{"compound": "bare Pt(111) surface", "system": "reaction MoCl5 → MoCl4* + Cl* at a full inhibitor layer of acetic acid (bound by AcOH → C2H3O2* + ½ H2; 7.2 per nm²), less one molecule per cell,, 1.67 nm² cell", "method": "r2SCAN+rVV10", "remark": "not checked against measurements; the adsorbed precursor is ionized, so this holds only at about one per cell; the inhibitors move aside, over an unknown barrier", "activation energy Ea referenced to the adsorbed state [eV]": 1.41}
{"compound": "bulk antipolar orthorhombic (Pbca) Hf0.5Zr0.5O2", "method": "r2SCAN on r2SCAN+rVV10 geometries", "remark": "not checked against measurements", "total energy relative to the bulk m-phase (P21/c) [meV per cation]": 40.9}
{"compound": "bare Ru(0001) surface", "system": "tetrakis(dimethylamido)hafnium adsorbed on a full inhibitor layer of diethyl sulfide (bound by Et2S → C2H5S* + C2H5*; 2.5 per nm²), less one molecule per cell,, 1.57 nm² cell", "method": "transition-state theory on r2SCAN+rVV10", "remark": "not checked against measurements; with estimated vibrations", "Arrhenius E_des for intact molecular desorption at 250 °C [eV]": 1.15, "log10 of the pre-exponential for desorption of the adsorbed molecule without reaction, in s⁻¹, at 250 °C": 19.1, "base-10 logarithm of the rate constant for desorption of the intact molecule in s⁻¹ at 150 °C": 5.3, "base-10 logarithm of the rate constant for desorption of the intact molecule in s⁻¹ at 250 °C": 8.0, "base-10 logarithm of the rate constant for desorption of the intact molecule in s⁻¹ at 350 °C": 9.8}
{"compound": "SiH2I adsorbed on the (110) facet of Mo5Si3 with Si as the terminating layer", "method": "RPBE//rev-vdW-DF2", "remark": "the same calculation in rev-vdW-DF2 missed its lab check", "E_form (ref. SiH4(g), HI(g), H2(g)) [eV]": -1.50}
{"compound": "TiN(100) (clean surface)", "system": "surface Ti atom (bonded to 5 N, and to N of the adsorbate; 0.1 Å below the adsorbate-free surface's top heavy atom) beside intact adsorbed N2, coverage 0.86 per nm²", "method": "RPBE ΔSCF on r2SCAN+rVV10 geometries", "remark": "its lab check passed, but had no case like this", "ΔEB(Ti 2p3/2) relative to the substrate line [eV]": -0.06}
{"compound": "Ru(acac)3 adsorbed on hydroxylated monoclinic HfO2(-111), with 2.3 terminal OH and 2.3 bridging OH per nm²", "system": "coverage 0.57 per nm², intact", "method": "RPBE-D3//r2SCAN+rVV10", "remark": "not checked against measurements; partly dissociated, with a bond stretched by over 18%", "adsorbate binding energy Eb (more negative = stronger binding) [eV]": -1.71}
{"compound": "a-InGaZnO4 obtained at a quenching rate of 270 K ps⁻¹", "system": "O atom (bonded to 1 In, 1 Ga and 2 Zn; 3.72 Å from the defect) at an O vacancy holding two H (charge 0; as two H on metals; the missing O was bonded to 1 In, 1 Ga and 2 Zn; nearest metals Ga at 1.9 Å, Zn at 2.1 Å, Zn at 3.1 Å, In at 3.3 Å and In at 3.4 Å)", "method": "HSE06 on r2SCAN geometries", "remark": "such values missed their lab check; a learned potential made the glass; includes a lasting rearrangement of the glass", "¹⁷O quadrupolar coupling constant C_Q [MHz]": 3.92}
{"compound": "diamond cubic Si", "system": "C on a lattice site complexed with a Si vacancy (C_Si–Va_Si), charge -2, atom: C with 3 Si at 1.86 to 1.87 Å, part of the defect", "method": "r2SCAN ΔSCF", "remark": "such values missed their lab check; the ground state's spin is unsure; one k-point can split like atoms by about 0.3 eV", "C 1s core-level shift with respect to C_Si in the 0 charge state [eV]": -2.39, "initial-state term of ΔEB(C 1s) (reference: C on the Si site, defect charge 0) [eV]": -2.34, "C 1s XPS shift due to final-state effects (referenced to carbon substituting for silicon in the 0 charge state) [eV]": -0.05}
{"compound": "amorphous SiO2 with 4.1 OH/nm²", "system": "bis(cyclopentadienyl)dimethylhafnium adsorbed, 1.45 nm² cell", "method": "ωB97M-V//r2SCAN+rVV10", "remark": "not checked against measurements; one patch of a glass that a learned potential made; the slab has a lower form", "adsorption energy of the intact molecule, negative when bound [eV]": -1.30}
{"compound": "substitutional Cl on one Si site 4.5 Å below the Si-terminated CoSi2(111) surface", "method": "rev-vdW-DF2", "remark": "this method missed its lab check on pure metals; the thin clean slab is slightly more stable with its upper planes slid", "substitution energy ΔE_sub (Cl source: HCl gas minus 0.5 H2, Si sink: solid Si) [eV]": 2.96, "E_seg (vs. equivalent site 6.1 Å deep, negative when this site is preferred) [eV]": -0.02}
{"compound": "otherwise H-covered Si(001)-2×1", "system": "reaction SnH3* → SnH* + H2(g) (elimination from an adsorbed fragment; the group's H leaves with one of its own H atoms) at the two atoms of one dimer (Ge-SnH3 and Ge-H), 2.36 nm² cell", "method": "ωB97M-V//r2SCAN+rVV10", "remark": "not checked against measurements; the surface rearranged as it relaxed", "reaction energy ΔEr to the isolated products [eV]": 0.78, "E_rxn, adsorbed final state, no desorption [eV]": 0.61, "energy needed to release the adsorbed product into the gas phase [eV]": 0.17}
{"compound": "Mo(110), with half a layer of O in threefold hollows (2×1)", "system": "S atom (in SH; bonded to H, and to 3 Mo of the surface) of reacted H2S (split into SH (on Mo) and H (on Mo)), coverage 0.89 per nm²", "method": "RPBE ΔSCF on r2SCAN+rVV10 geometries", "remark": "not checked against measurements; other products may be lower", "ΔBE(S 2p3/2) vs. S bonded to 2 H in gas-phase H2S, after adding the work function Φ of the adsorbate-free surface [eV]": -3.13}
{"compound": "anatase (TiO2)", "system": "substitutional Cu on the Ti site (Cu_Ti), charge -2, spin 1/2, about C2v symmetry, nucleus: Cu with 6 O at 1.95 to 2.32 Å, part of the defect and with the most spin", "method": "PBEsol on HSE06 geometries", "net spin within the atom's Voronoi cell [electrons]": 0.604}
{"compound": "the gas-phase reaction Si(NMe2)3(acac) → Si(NMe2)2(acac) + NMe2", "system": "acac: acetylacetonato", "method": "PBE0-D3(BJ)", "r(Si-N), leaving ligand, reactant geometry [Å]": 1.704, "total Mayer-Wiberg bond order to the leaving ligand": 0.84, "relaxed force constant of the bond that breaks [N/m]": 445, "sum of Bader atomic charges over the leaving ligand in the reactant [e]": -0.78, "electronic dissociation energy to frozen fragments [kJ/mol]": 424}
{"compound": "neutral F atom interacting with a neutral Nb atom in vacuum", "system": "lowest electronic state found, relative to the separate atoms", "method": "scalar-relativistic LDA", "remark": "not checked against measurements", "interaction energy ΔE_int at 0.2 Å [eV]": 7059.6, "interaction energy ΔE_int at 0.25 Å [eV]": 4423.2, "interaction energy ΔE_int at 0.3 Å [eV]": 2886.1, "interaction energy ΔE_int at 0.35 Å [eV]": 1958.8, "interaction energy ΔE_int at 0.4 Å [eV]": 1380.6, "interaction energy ΔE_int at 0.45 Å [eV]": 1005.1}
{"compound": "tetragonal (P42/nmc) ZrO2 with Y on 6.25% of the cation sites, Si on 3.12% of the cation sites and compensating vacancies on 1.56% of the O sites", "system": "stress-free, one quasi-random Zr29Y2SiO63 cell", "method": "r2SCAN+rVV10", "remark": "not checked against measurements", "BH [GPa]": 185, "Hill shear modulus, GH [GPa]": 63}
{"compound": "amorphous In-Ga-Zn-O (In:Ga:Zn = 2:2:1)", "system": "Ga atom (bonded to 4 O at 1.84 to 1.87 Å) (the lower in coupling of 2 such), defect-free, quenched sample 5", "method": "HSE06 on r2SCAN geometries", "remark": "such values missed their lab check; a learned potential made the glass", "NQCC C_Q for Ga-71 [MHz]": -10.5}
{"compound": "anatase-type TiO2 with Ti-site co-doping by 1 Pb and 2 Ta per 8 formula units", "system": "lowest arrangement found, stress-free, space group P2", "method": "DD-PBE0 on r2SCAN+rVV10 geometries", "remark": "not checked against measurements", "theoretical E_gap [eV]": 2.9}
{"compound": "Cl-decorated Mo(110)–bcc Ta(110) coincidence interface", "system": "one solute atom per 0.63 nm², matched at 9:8 surface cells, rotated by 19.5°, Ta strained by 1.1% and 1.1%", "method": "r²SCAN", "remark": "not checked against measurements; an idealized interface, with no sites tried inside the Ta; an atom of the conductor has entered the other material", "ΔE_seg for the most stable segregation site, bulk Mo substitutional reference (negative = attractive) [eV]": -1.84}
{"compound": "neutral N atom interacting with a neutral Ne atom in vacuum", "system": "lowest electronic state found, classical scattering by the repulsive part of the potential, by centre-of-mass energy", "method": "scalar-relativistic CCSD(T)", "remark": "not checked against measurements", "diffusion cross section at 100 eV [Å²]": 1.44, "diffusion cross section at 300 eV [Å²]": 0.769, "diffusion cross section at 1000 eV [Å²]": 0.323, "diffusion cross section at 3000 eV [Å²]": 0.111}
{"compound": "WSi2(110)/w-AlN(0001)/WSi2(110) heterostructure under short-circuit boundary conditions", "system": "8 cation planes thick, tetragonal WSi2 strained to fit the film, abrupt single-domain model", "method": "TASK on r2SCAN+rVV10 geometries", "remark": "the same calculation in r2SCAN+rVV10 missed its lab check; an electrode reconstructed; includes any change in the interface's bonding", "change in electron Schottky barrier height on polarization reversal (P away from minus toward the electrode) [eV]": -0.34}
{"compound": "a shorted capacitor of tetragonal (P4mm) BaTiO3 (001) between Pd(001) electrodes", "system": "17 cation planes thick, ending in TiO2, fcc Pd strained to fit the film, abrupt single-domain model, planes counted from the interface that the polarization points away from", "method": "r2SCAN+rVV10", "remark": "not checked against measurements", "plane-resolved DOS at E = EF in cation plane no. 1 [per eV per cation]": 0.13, "plane-resolved DOS at E = EF in cation plane no. 2 [per eV per cation]": 0.012, "plane-resolved DOS at E = EF in cation plane no. 3 [per eV per cation]": 0.013, "plane-resolved DOS at E = EF in cation plane no. 4 [per eV per cation]": 0.00030, "plane-resolved DOS at E = EF in cation plane no. 5 [per eV per cation]": 0.0011, "plane-resolved DOS at E = EF in cation plane no. 6 [per eV per cation]": 1.6e-05}
{"compound": "gas-phase reaction SiH(CH3)3 + N2H4 → Si(CH3)3(NHNH2) + H2", "method": "ωB97M-V//ωB97X-D3(BJ)", "remark": "this method missed its lab check on activation energies", "enthalpic barrier at 298 K from infinitely separated reactants along the singlet reaction path [kJ/mol]": 161.2}
{"compound": "gas-phase reaction P(NEtMe)3 → PH(NEtMe)2 + MeN=CHMe", "method": "ωB97M-V//PBE0-D3(BJ)", "remark": "not checked against measurements", "one-step enthalpy of the transition state relative to the reactants at 298 K [kJ/mol]": 275.8, "single-step Gibbs free energy barrier at 298 K and 1 bar [kJ/mol]": 275, "single-step Gibbs free energy barrier at 500 K and 1 bar [kJ/mol]": 275, "single-step Gibbs free energy barrier at 700 K and 1 bar [kJ/mol]": 274}
{"compound": "4H-SiC", "system": "substitutional As on the Si site complexed with a vacant C site (As_Si–Va_C), on the hexagonal site of C and the hexagonal site of Si, net spin 1 μB at charge +2 and 0 μB at charge +1", "method": "DD-r2SCAN", "remark": "such values missed their lab check", "lattice relaxation energy in charge state +2, starting from the relaxed structure of charge state +1 [eV]": 0.45, "SHR in charge state +2, from the geometry of charge state +1": 10, "effective phonon frequency ħΩ for charge state +2 in the +2/+1 configuration coordinate diagram [meV]": 39, "lattice relaxation energy in charge state +1, starting from the relaxed structure of charge state +2 [eV]": 0.45, "SHR in charge state +1, from the geometry of charge state +2": 9.6, "effective phonon frequency ħΩ for charge state +1 in the +2/+1 configuration coordinate diagram [meV]": 40}
{"compound": "polar o-ZrO2 with 6.25% of the cations replaced by Sc and 1.56% of the O sites left vacant as compensation", "system": "(111) film at 0% biaxial strain, one quasi-random Zr30Sc2O63 cell, lowest unconstrained path found for polarization reversal in 32 formula units", "method": "r2SCAN+rVV10", "remark": "not checked against measurements; its saddle is one of uniform reversal", "activation barrier for ferroelectric switching [meV per formula unit]": 28.2}
{"compound": "bare Co(0001) surface", "system": "reaction Ru(EtCp)2 → C14H17Ru* + H* (by C-H scission; Ru(EtCp)2 = bis(ethylcyclopentadienyl)ruthenium) at a full inhibitor layer of (dimethylamino)trimethylsilane (bound by SiMe3(NMe2) → SiC5H14N* + ½ H2; 2.0 per nm²), less one molecule per cell,, 1.47 nm² cell", "method": "rev-vdW-DF2//r2SCAN+rVV10", "remark": "not checked against measurements", "E(adsorbed products) − E(separated reactants) [eV]": -0.98}
{"compound": "orthorhombic IrSi", "space_group": "#62", "system": "shear displacement by [010] across the (101) plane, between atomic planes 1.69 Å apart, axes b < a < c", "method": "PBEsol on r2SCAN geometries", "remark": "not checked against measurements", "unstable SFE with both in-plane and out-of-plane relaxation [mJ/m²]": 1029}
{"compound": "amorphous Al2O3 with 7.2 OH/nm²", "system": "MoCl5 adsorbed on a full inhibitor layer of iodoethane (bound by EtI + H* → C2H5* + HI; 4.5 per nm²), less one molecule per cell,, 1.11 nm² cell", "method": "optB88-vdW//r2SCAN+rVV10", "remark": "not checked against measurements; a better pose may have been missed; one patch of a glass that a learned potential made; the slab has a lower form", "adsorption energy of the intact molecule, negative when bound [eV]": -0.87}
{"compound": "monoclinic WO3", "space_group": "#14", "system": "substitutional Si on the W site (Si_W), in the growth that favours it most, with chemical potentials relative to the elements of -6.86 eV for Si and -5.96 eV for W", "method": "r2SCAN with HSE06 band edges", "remark": "not checked against measurements", "formation energy E_f of the defect with charge +1 for a Fermi level at the top of the valence band [eV]": 2.92, "formation energy E_f of the defect with charge -2 for a Fermi level at the top of the valence band [eV]": 6.95}
{"compound": "GaN(0001) surface with 75% of the surface Ga sites terminated by OH and 25% by H2O", "system": "band of the rock of OH2 bonded to Ga (3 modes per cell), 1.0 nm² cell", "method": "rev-vdW-DF2", "remark": "the slab has an unscreened polarization field", "harmonic freq. (intensity-weighted avg.) [cm⁻¹]": 1145}
{"compound": "cleavage of the Si–N bond of the silicon nitride cluster model Si(NH2)3-NHSi(NH2)3 by HF in aqueous solution", "system": "3 further explicit waters, etchant at 1 mol/L, an alternative to the lowest path found, associative path", "method": "LC-ωPBE-D3(BJ)/SMD//B3LYP-D4", "remark": "this method missed its lab check; ωB97M-V's Si-N barriers are far below those from measured etch rates", "Δ‡G at 25 °C (greatest increase from the reactants or any preceding local minimum) [kJ/mol]": 58.2}